Calculated properties

When CCC adsorbed on the Mo(110) surface is calculated with rev-vdW-DF2, the shortest C–Mo bond length between adsorbate and surface is 2.08 Å and the C–C bond distance in the adsorbate is 1.40 Å.
We ran rev-vdW-DF2 on CH3CH adsorbed on the Mo/N-terminated (001) surface of β-Mo2N and found that its shortest C–Mo bond length between adsorbate and surface is 2.27 Å, its shortest H–Mo bond length between adsorbate and surface is 1.94 Å, its maximum C–H bond distance in the adsorbate is 1.23 Å and its C–C bond distance in the adsorbate is 1.53 Å.